First-principles data

Compound & Symmetry & Case & Functional & Remark & Highest-frequency Γ mode without LO–TO splitting [1/cm] \\
\hline
tungsten tin sulfide WSnS4 & P-6m2 & - & r2SCAN+D3(BJ) & without LO-TO splitting & 414 \\
CdSb2 & I4122 & +1.5% biaxial strain in the (110) plane & r2SCAN meta-GGA & without LO-TO splitting & 175 \\
zinc lead fluoride ZnPbF6 & R-3 & +3% axial strain along [1-100] at fixed cross-section & PBE0+SOC & without LO-TO splitting & 586 \\
hafnium niobium phosphide HfNbP & P-62m & - & PET-MAD-S 1.6 (machine-learned potential) & without LO-TO splitting & 394 \\
Ga8P4As3Sb & P3m1 & - & GFN1-xTB (tight binding) & without LO-TO splitting & 344 \\
Cd2Hg4STe5 & P3m1 & +1% axial strain in the [1-100] direction & SOGGA & without LO-TO splitting & 264 \\
Cu2ZrP2 & P-3m1 & - & r2SCAN meta-GGA & without LO-TO splitting & 351 \\
B3N2P & Imm2 & -1.5% equibiaxial strain in (100) & GGA-PBEsol & without LO-TO splitting & 1034 \\
V4Nb & R-3m & at 12 GPa & GGA-PBEsol & without LO-TO splitting & 260 \\
BaAg2SiSe2Te2 & C2 & - & PET-OMat-S (machine-learned potential) & without LO-TO splitting & 391 \\
La-Sc-Ga compound LaSc2Ga3 & P4/mmm & - & PET-OMAD-S (machine-learned potential) & without LO-TO splitting & 214 \\
ScGe & Cmcm & +1.5% shear strain between [001] and [100] & PET-OMAD-S (machine-learned potential) & without LO-TO splitting & 272 \\
cadmium mercury zinc sulfide Cd3Hg2Zn3S8 & P3m1 & - & Stillinger-Weber (force field) & without LO-TO splitting & 445 \\
Rb2MgGeTe4 & I-42m & -0.8% equibiaxial strain in (100) & r2SCAN meta-GGA & without LO-TO splitting & 269 \\
palladium nickel indium antimonide PdNi2InSb & P3m1 & at a pressure of 7.5 GPa & HSE06 hybrid DFT & without LO-TO splitting & 297 \\
LuCuSi & P63mc & - & r2SCAN meta-GGA & without LO-TO splitting & 333 \\